Calculated properties

[rev-vdW-DF2] Cu(P(CH3)3) adsorbed on Al-terminated θ-CuAl2(001) precovered with 10.9 Al per nm², 1.83 nm² cell: shortest bond from adsorbate Cu to surface Al = 2.48 Å, Cu-P bond length within the adsorbate = 2.27 Å, C-P bond length within the adsorbate = 1.83 Å